crystal & space group & system & functional & remark & result \\
\hline
Hf$_{3}$TiSn$_{2}$ & Fmm2 & - & DFT (r2SCAN) & - & incompressibility 118 GPa \\
Cs$_{2}$SICl$_{3}$Br$_{2}$ & Fmm2 & - & DFT (r2SCAN) & - & V/N 34.4 A^3/atom \\
TiCu$_{4}$Al$_{3}$ & P4/mmm & - & PET-OMat-S (machine-learned potential) & - & VRH shear modulus G 53.18 GPa; Hill Young's modulus E$_{H}$ 139.7 GPa; second-order elastic constant C$_{11}$ 223.9 GPa; second-order elastic constant C$_{12}$ 41.30 GPa; second-order elastic constant C$_{13}$ 112.7 GPa; second-order elastic constant C$_{33}$ 144.9 GPa \\
NiGa$_{2}$Al$_{6}$ & P-62m & - & hybrid DFT (HSE06) & - & V/N 16.0 A^3/atom \\
Y2Ni2Cu & Immm & - & hybrid DFT (HSE06) & - & DOS within ~0.2 eV of E$_{F}$ 0.414 states/eV per atom; VRH shear modulus G 22.32 GPa; Hill Young's modulus E$_{H}$ 61.86 GPa; Poisson's ratio from the Hill-averaged bulk and shear moduli 0.386; polycrystalline longitudinal elastic wave velocity v$_{l}$ 4.261 km s⁻¹; v$_{t}$ (polycrystal) 1.839 km s⁻¹ \\
Ni$_{2}$C & P-62m & - & MACE-MPA-0 (machine-learned potential) & - & formation energy from the elements 0.39 eV/atom \\
CuSnSb2 & Cmmm & - & mBEEF & doubtful & average band velocity magnitude at E$_{F}$ 9.361 10⁵ m/s \\
TiNi$_{3}$Zn$_{2}$ & P4/mmm & - & MGGAC & - & DOS within ~0.2 eV of E$_{F}$ 0.607 states/eV per atom \\
SrTiN$_{2}$ & R-3m & - & DFT-PBEsol & - & second-order elastic constant C$_{33}$ 412.4 GPa; second-order elastic constant C$_{44}$ 122.8 GPa; Poisson's ratio from the Hill-averaged bulk and shear moduli 0.219; polycrystalline longitudinal elastic wave velocity v$_{l}$ 7.817 km s⁻¹; v$_{t}$ (polycrystal) 4.691 km s⁻¹; elastic Debye temperature θ$_{D}$ 666.6 K \\
SrCa$_{2}$TeO$_{6}$ & R-3 & - & hybrid DFT (HSE06) & doubtful & harmonic mean of the directional hole effective masses 2.711 m0 \\
Zr$_{2}$CSi & Pmc2$_{1}$ & - & hybrid DFT (HSE06) & - & formation energy from the elements -0.52 eV/atom \\
CaBi$_{2}$HfO$_{6}$ & R3 & -2.4% biaxial strain in the (0001) plane & MN15 & - & calculated E$_{g}$^dir 6.025 eV; E$_{strain}$ 12.57 meV/atom; average of the two in-plane principal stresses (tension taken as positive) -5.814 GPa \\
Ti$_{2}$Cu$_{3}$Ga & R-3m & on the lattice of Sc2Cu3Ga & PBEsol+DMFT & - & largest local d moment surviving at long times in the paramagnet 0.885 Bohr magnetons; instantaneous d-shell moment (maximum over sites) 1.824 Bohr magnetons; QP mass enhancement 1.750 \\
Cd$_{2}$MgHg$_{2}$ZnS$_{6}$ & Cm & -2% biaxial strain in the (001) plane & MS1 & - & calculated E$_{g}$^dir 1.196 eV \\
Ba$_{2}$AlTaO$_{6}$ & Fm-3m & - & SevenNet-0+D3(BJ) (machine-learned potential) & without LO-TO splitting & highest Γ-point phonon frequency 760 cm-1 \\
AgTlSe$_{2}$O$_{8}$ & C2/m & - & PET-MAD-S 1.6 (machine-learned potential) & - & VRH shear modulus G 14.52 GPa; Hill Young's modulus E$_{H}$ 37.87 GPa; Poisson's ratio from the Hill-averaged bulk and shear moduli 0.304; polycrystalline longitudinal elastic wave velocity v$_{l}$ 3.072 km s⁻¹; v$_{t}$ (polycrystal) 1.630 km s⁻¹; elastic Debye temperature θ$_{D}$ 219.2 K \\
RbHS & Cmcm & at 1.5 GPa & DFT (r2SCAN) & - & total (electronic + ionic) dielectric constant 5.3 \\
thortveitite (Sc$_{2}$Si$_{2}$O$_{7}$) & - & at 6 GPa & DFT (r2SCAN) & - & calculated E$_{g}$^dir 5.309 eV \\
PtPdAgIn & Pmmm & - & DFT-PBEsol & - & V/N 16.2 A^3/atom \\
InTa$_{3}$B$_{8}$ & P6/mmm & - & DFT-PBEsol & - & incompressibility 173 GPa \\
CrMo$_{2}$Rh$_{6}$Pt$_{3}$ & C2/m & - & DFT (r2SCAN) & - & formation energy from the elements -0.25 eV/atom \\
BeZn$_{2}$OTe$_{2}$ & P6$_{3}$mc & - & PBE0 & - & calculated E$_{g}$^dir 1.083 eV \\
γ-Nb$_{4}$N$_{3}$ & I4/mmm & - & DFT-PBEsol & - & DOS within ~0.2 eV of E$_{F}$ 0.398 states/eV per atom \\
Cr$_{2}$Mn & Cmcm & +1.6% biaxial strain in the (010) plane, other dimensions held & r2SCAN+rVV10 & - & DOS within ~0.2 eV of E$_{F}$ 1.100 states/eV per atom; E$_{strain}$ 11.43 meV/atom; average of the two in-plane principal stresses (tension taken as positive) 9.942 GPa \\